DFT results

Ba2(O2)F6 (space group P-1) | r2SCAN | heat of formation: -2.47 eV atom⁻¹
MnInO3 (space group P6_3cm) | r2SCAN+U | bulk modulus B: 185 GPa
Cs2SnI6 double perovskite | r2SCAN+rVV10 | stiffness coefficient c11: 20.0 GPa | stiffness coefficient c12: 11.1 GPa | stiffness coefficient c44: 10.3 GPa
Sr5Mg2In (space group Pbam) | r2SCAN | heat of formation: -0.15 eV atom⁻¹
SrVO3 (space group P2_1/m) | r2SCAN+U | stiffness coefficient c44: 36.1 GPa | stiffness coefficient c55: 29.7 GPa | stiffness coefficient c66: 76.1 GPa | stiffness coefficient c15: 11.4 GPa | stiffness coefficient c25: 0.0 GPa | stiffness coefficient c35: 23.9 GPa
Cu2ZrSe2S (space group C2/m) | r2SCAN | average net Bader charge per Cu atom: 0.39 e | average net Bader charge per Zr atom: 1.96 e | average net Bader charge per Se atom: -0.94 e | average net Bader charge per S atom: -0.87 e
Y3AuIn3Ge2 (space group P-62m) | r2SCAN | principal EFG component V_zz at the Ge site: -10.8 ×10²¹ V/m² | quadrupole asymmetry parameter for germanium: 0.00 | Ge quadrupolar coupling magnitude: 51.2 MHz | highest Ge NQR frequency: 8.53 MHz
Ba2Ga5Ge3 (space group P-4m2) | r2SCAN | partial DOS of Ba 5d states at E_F per eV and Ba atom: 0.20 | partial DOS of Ga 4s states at E_F per eV and Ga atom: 0.057 | partial DOS of Ga 4p states at E_F per eV and Ga atom: 0.19 | partial DOS of Ge 4s states at E_F per eV and Ge atom: 0.046 | partial DOS of Ge 4p states at E_F per eV and Ge atom: 0.20
BaRh3Sn2 (space group P6/mmm) | r2SCAN | G: 61.2 GPa | tensile modulus: 156 GPa | Poisson's ratio: 0.27 | density ρ: 8.98 g/cm^3 | K: 109 GPa | elastic anisotropy index Aᵁ: 0.21
C7H7N3OS (space group P-1) | r2SCAN+rVV10 | S quadrupolar coupling magnitude: 26.3 MHz | highest S NQR frequency: 13.9 MHz
Tl3Cu2NiBr9 (space group P-3m1) | r2SCAN+U+rVV10 | unscreened plasma frequency: 1.74 eV | root-mean-square Fermi velocity: 3.50 ×10⁵ m/s | λ × ρ_0: 63.5 ×10⁻¹⁶ Ω m² | smallest intraband plasma frequency: 1.68 eV | largest principal plasma frequency: 1.77 eV | product of bulk resistivity and mean free path (ρ_0λ) along the optimal axis: 61.6 ×10⁻¹⁶ Ω m²
K4InCl5 (space group C2/m) | r2SCAN + SOC | valence-band spin splitting: 0.00 meV | α (VB spin splitting): 0.00 eV Å | magnitude of the conduction-band spin splitting: 0.00 meV | spin-splitting strength α in the conduction band: 0.00 eV Å
NaLaNb4O12 (space group I4/mmm) | r2SCAN | La quadrupolar coupling magnitude: 7.82 MHz | highest La NQR frequency: 1.68 MHz | principal EFG component V_zz at the Nb site: 2.63 ×10²¹ V/m² | quadrupole asymmetry parameter for niobium: 0.14 | Nb quadrupolar coupling magnitude: 20.4 MHz | highest Nb NQR frequency: 3.39 MHz
K2AgAcF8 (space group P-1) | r2SCAN | effective mass of holes at 9° to the a-axis: 24 m₀ | effective mass of holes at 11° to the ab-plane normal: 26 m₀
Ca2Ir3ZnGe4 (space group P-4m2) | r2SCAN | heat of formation: -0.56 eV atom⁻¹
Mn2FeInC (space group P4/mmm) | r2SCAN | partial DOS of Mn 3d states at E_F per eV and Mn atom: 0.25 | partial DOS of Fe 3d states at E_F per eV and Fe atom: 0.28 | partial DOS of In 5s states at E_F per eV and In atom: 0.019 | partial DOS of In 5p states at E_F per eV and In atom: 0.10 | partial DOS of C 2p states at E_F per eV and C atom: 0.080
Sr3La3ScSe8 (space group R-3m) | r2SCAN+rVV10 | average net Bader charge per Sr atom: 1.46 e | average net Bader charge per La atom: 1.72 e | average net Bader charge per Sc atom: 1.79 e | average net Bader charge per Se atom: -1.41 e
Li2NpBr6 (space group P-31c) | r2SCAN+rVV10 | effective mass of electrons in the (001) plane: 23 m₀
SrCaPdSi3 (space group Fmmm) | r2SCAN | unscreened plasma frequency: 3.01 eV | root-mean-square Fermi velocity: 4.58 ×10⁵ m/s | λ × ρ_0: 26.9 ×10⁻¹⁶ Ω m² | smallest intraband plasma frequency: 1.87 eV | largest principal plasma frequency: 3.46 eV | product of bulk resistivity and mean free path (ρ_0λ) along the optimal axis: 21.5 ×10⁻¹⁶ Ω m²
Mg2NiRuSb2 (space group Ibam) | r2SCAN | volume per atom: 18.9 Å³ per atom
Sr6RhAu2N (space group P21/c) | r2SCAN | average net Bader charge per Sr atom: 1.27 e | average net Bader charge per Rh atom: -2.07 e | average net Bader charge per Au atom: -1.75 e | average net Bader charge per N atom: -2.03 e
Na2BaInF8 (space group P2/m) | HSE06 | largest sphere-integrated F moment magnitude: 0.48 μ_B
Cr3RuN (space group Pm-3m) | r2SCAN | reflectance trough wavelength: 410 nm | reflectance at the dip: 50 %
Pr3Ni6Si2 (space group Im-3m) | r2SCAN | unscreened plasma energy of the conduction electrons: 1.50 eV | energy of the lowest-lying plasmon: 14.58 eV | quasi-static Q_LSPR (−ε_1/ε_2) at 633 nm: 0.56 | fraction of incident sunlight absorbed by an opaque specimen: 39 % | luminous transmittance T_lum for a 10 nm thin film: 27 % | absorptive part ε_2 of the interband dielectric function averaged from 800 to 2500 nm: 47